Calculated properties

Within rVV10, Ti2Cl3I3 [P-62m] is found to have an electronic density of states near the Fermi level (within about 0.4 eV) of 0.835 states/eV per atom.
Within DFT (LDA), the point defect Ca_Ba in Nb4BaO6 [P4/mmm, tetragonal] (1 out of 4) is found to have an electronic density of states near the Fermi level (within about 0.4 eV) of 0.283 states/eV per atom.
Within DFT (LDA), the point defect Vac_Ag⁰ in Ag3O [P-31m, trigonal] (24 atoms/cell) is found to have an electronic density of states near the Fermi level (within about 0.4 eV) of 0.365 states/eV per atom.
Within DFT (r2SCAN), Au6Pd2Sr7Ba [Fmm2, orthorhombic] is found to have an electronic density of states near the Fermi level (within about 0.4 eV) of 0.517 states/eV per atom and an alloy formation enthalpy from the Pmm2 parent compounds Sr4PdAu3 and Ba4PdAu3 of 2.666 meV atom⁻¹.
A neutral Rh vacancy (site 3 of 3) in Sc6Rh5Ge [Immm] (24-atom cell) was studied in r²SCAN+D3(BJ), where its electronic density of states near the Fermi level (within about 0.4 eV) equals 0.501 states/eV per atom.
Ti5Ge3O [P63/mcm, hexagonal] was studied in mBEEF, where its electronic density of states near the Fermi level (within about 0.4 eV) equals 0.537 states/eV per atom.
Within hybrid DFT (HSE06), Ru2Pt3 [R-3m] is found to have an electronic density of states near the Fermi level (within about 0.4 eV) of 0.817 states/eV per atom.
Within DFT (PBEsol), Ca4Mg2Co3Rh [C2] is found to have an electronic density of states near the Fermi level (within about 0.4 eV) of 0.870 states/eV per atom, a DOS spin polarization near EF of -42.03 %, an isotropic shear modulus μ (Hill approximation) of 24.06 GPa, a VRH Young's modulus of 63.49 GPa, a maximum zone-centre phonon frequency ω_max of the modelled cell of 296.0 cm^-1 and a largest on-site spin moment of 1.123 μ_B.
Within DFT (r2SCAN), a neutral Mo-on-Ru antisite (next to 6 Ru, 4 Ta and 4 W) in Ta2W2MoRu5 [P2/m] (30-atom cell) is found to have an electronic density of states near the Fermi level (within about 0.4 eV) of 0.454 states/eV per atom.
Within DFT (r2SCAN), the point defect Si_Al in L21 AlCu2Ti (1 out of 8) is found to have an electronic density of states near the Fermi level (within about 0.4 eV) of 0.434 states/eV per atom.
Within BLYP, the point defect Vac_Sr⁰ (next to 6 Pt) in GaPt3Sr4 [Pmm2, orthorhombic] (32 atoms/cell) is found to have an electronic density of states near the Fermi level (within about 0.4 eV) of 0.462 states/eV per atom.
LaRhAgGa2 [Cmme] was studied in DFT (PBEsol), where its electronic density of states near the Fermi level (within about 0.4 eV) equals 0.552 states/eV per atom.
The point defect Na_Ca in InCa3O [Pm-3m, cubic] (with 16.7% sodium) was studied in DFT (r2SCAN), where its electronic density of states near the Fermi level (within about 0.4 eV) equals 0.461 states/eV per atom.
Within SCAN+rVV10, Zn2Rh3MgO8 [R-3m, rhombohedral] is found to have an electronic density of states near the Fermi level (within about 0.4 eV) of 0.415 states/eV per atom.
NiCuP [F-43m, cubic] was studied in DFT (LDA), where its electronic density of states near the Fermi level (within about 0.4 eV) equals 0.593 states/eV per atom.
Within r²SCAN+SOC, Ba5Bi2P [P-1] is found to have an electronic density of states near the Fermi level (within about 0.4 eV) of 0.572 states/eV per atom.
Cd substituting for Zn in LaAuZnAs2 [P3m1] (1 in 9) was studied in BEEF-vdW, where its electronic density of states near the Fermi level (within about 0.4 eV) equals 0.110 states/eV per atom.
Ba3CaRh2O9 [P-3m1] was studied in hybrid DFT (HSE06) (remark: doubtful: the run may have ended in a false, metastable or unconverged electronic or spin state), where its electronic density of states near the Fermi level (within about 0.4 eV) equals 0.174 states/eV per atom and its DOS spin polarization near EF equals -100 %.
Within DFT (PBEsol), Mo2Rh4CoNi [Ima2] is found to have an electronic density of states near the Fermi level (within about 0.4 eV) of 0.858 states/eV per atom, a DOS spin polarization near EF of -2.17 %, a largest on-site spin moment of 0.527 μ_B and an alloy formation enthalpy from the Amm2 parent compounds MoRh2Co and MoRh2Ni of 2.349 meV atom⁻¹.
The point defect Vac_Au⁰ in AlAu [P4/nmm, tetragonal] (32 atoms/cell) was studied in hybrid DFT (HSE06), where its electronic density of states near the Fermi level (within about 0.4 eV) equals 0.227 states/eV per atom.
Hf5Sb4 [I4/m, tetragonal] was studied in DFT (PBEsol), where its electronic density of states near the Fermi level (within about 0.4 eV) equals 0.879 states/eV per atom.
Within MS1, Cu2Ba3Si4 [C2/m, monoclinic] is found to have an electronic density of states near the Fermi level (within about 0.4 eV) of 0.501 states/eV per atom.
PtV3N [Pm-3m, cubic] was studied in HISS, where its electronic density of states near the Fermi level (within about 0.4 eV) equals 0.625 states/eV per atom.
The point defect In_Rh⁰ in In2Rh3Y3 [P63/mcm, hexagonal] (32 atoms/cell) was studied in hybrid DFT (HSE06), where its electronic density of states near the Fermi level (within about 0.4 eV) equals 0.506 states/eV per atom.
Within DFT (r2SCAN), Ga2Zn2Au2Ca [R-3m, rhombohedral] is found to have an electronic density of states near the Fermi level (within about 0.4 eV) of 0.346 states/eV per atom.
Within DFT (r2SCAN), the point defect Vac_Se⁰ in PdTeSe [P21/m, monoclinic] (48 atoms/cell) is found to have an electronic density of states near the Fermi level (within about 0.4 eV) of 0.423 states/eV per atom.
Within DFT (PBEsol), a neutral Pd vacancy in YbPd [Pm-3m] (32-atom cell) (remark: doubtful: the average over energy may be far from the value at the Fermi level itself, and can even change the other way) is found to have an electronic density of states near the Fermi level (within about 0.4 eV) of 8.586 states/eV per atom.
Within DFT (LDA), In5ZnTe8 [C2, monoclinic] is found to have an electronic density of states near the Fermi level (within about 0.4 eV) of 0.398 states/eV per atom.
Within optB88-vdW, the point defect Vac_Te⁰ (next to 2 Ti and 1 Zr) in TiZrTe4 [P2/m, monoclinic] (24 atoms/cell) is found to have an electronic density of states near the Fermi level (within about 0.4 eV) of 0.517 states/eV per atom.
Within DFT (r2SCAN), the point defect Ag_Mg in Al3Mg2B10 [P6/mmm, hexagonal] (with 12.5% silver) (remark: doubtful: differences from other cells or methods may come from unequal k-meshes, smearings or other settings) is found to have an electronic density of states near the Fermi level (within about 0.4 eV) of 0.106 states/eV per atom.
Within DFT (r2SCAN), Ga5MnZr [P4/mmm, tetragonal] is found to have an electronic density of states near the Fermi level (within about 0.4 eV) of 0.385 states/eV per atom, a DOS spin polarization near EF of -7.59 % and a largest on-site spin moment of 2.738 μ_B.
The point defect Si_C in GaNbTiC [P-6m2, hexagonal] (with 25% silicon) was studied in DFT (r2SCAN), where its electronic density of states near the Fermi level (within about 0.4 eV) equals 0.435 states/eV per atom.